Computed values

Crystal & Space group & Case & Theory & Magnetic moment [Bohr magnetons per atom] \\
\hline
HfMn$_2$Ni$_9$ & P4/mmm & +0.75% [100] uniaxial strain & r2SCAN & 0.93 \\